Computed values

According to r2SCAN+rVV10, N2O adsorbed on bare θ-TaN(0001), ending in Ta (coverage 1.12 per nm², reacted: split into N2 (on Ta) and O (on Ta), 1 N-O bond opened) (remark: this method missed its lab check; the surface is metastable, as it has a lower form; other products may be lower) has a reactive adsorption energy from the gas (negative if exothermic) of -9.17 eV.
At the DFT-HSE06 level, La_{Zr} in monoclinic ZrO2 [No. 14] (charge +2, spin 3/2, about C1 symmetry, nucleus: Zr with 7 O at 2.03 to 2.33 Å, 5.72 Å from the atom with the most spin) (remark: a lower, rearranged state exists; the isotropic part lacks core polarization) shows an axial ⁹¹Zr hyperfine coupling b (A∥ = a + 2b) of -1.41 MHz.
According to HSE06 (partly with r2SCAN force constants) + T-matrix and Boltzmann transport, Li on C's site in C [Fd-3m] (charge +1, 2 unpaired electrons, Li relaxed off the site, no free-carrier scattering) (remark: the same calculation in r2SCAN missed its lab check on dopants that give free carriers; leaves out scattering by the defect's spin or reorientation; from a small supercell, whose images affect the defect strongly; rough, as a distortion around the defect is nearly unstable) has a threshold defect concentration (lowering the lattice thermal conductivity at 300 K by 10%) of 1.6e+18 cm⁻³ and a threshold defect concentration (lowering the lattice thermal conductivity at 300 K by 50%) of 2.3e+19 cm⁻³.
At the ωB97M-V/C-PCM//B3LYP-D4 level, the aqueous cleavage of the Si-O bond of Si(CH3)3-OSi(OH)3 (a cluster model of a silylated oxide or low-k film) by HCl (3 further explicit waters, etchant at 1 mol/L, its parts already together, direct path with no adduct) (remark: this method missed its lab check; the change with temperature is unreliable) shows a log10 of the Eyring rate per bond in s⁻¹ (80 °C, 1 mol/L of preassociated etchant) of -2.1.
At the B2GP-PLYP-D3(BJ)//ωB97X-D3(BJ) level, the Te(NH2)⁺ + Cl + 2e⁻ channel in electron ionization of gaseous TeCl(NH2) (remark: not checked against measurements; a ground state's spin is unsure) shows a thermochemical threshold energy at 0 K of 10.78 eV.
At the CCSD(T)//ωB97X-D3(BJ) level, the gas-phase dissociative ionization e⁻ + ZnMe(O2CH) → Zn(O2CH) + CH3⁺ + 2 e⁻ (remark: not checked against measurements) shows a thermochemical threshold energy at 0 K of 13.03 eV.
At the scalar-relativistic r2SCAN level, the isolated neutral Sr–Sn diatomic system (spin-polarized (unrestricted), lowest state found) shows a net number of unpaired spins (1.3 Å apart) of 0.00, a net number of unpaired spins (1.4 Å apart) of 0.00, a net number of unpaired spins (1.5 Å apart) of 0.00, a net number of unpaired spins (1.6 Å apart) of 0.00, a net number of unpaired spins (1.8 Å apart) of 0.00 and a net number of unpaired spins (2 Å apart) of 0.00.
According to LAK on r2SCAN geometries, an O atom (bonded to 2 In and 1 Ga; 3.33 Å from the defect) at an O vacancy holding one H (charge +1; as H on metal; the missing O was bonded to 1 In and 2 Ga; nearest metals Ga at 1.7 Å, In at 2.0 Å, Ga at 2.8 Å, Ga at 2.9 Å and Ga at 3.3 Å) in amorphous In-Ga-Zn oxide (In:Ga:Zn = 2:3:1) (remark: such values missed their lab check; a learned potential made the glass) has a quadrupole coupling C_Q of ¹⁷O of 5.14 MHz.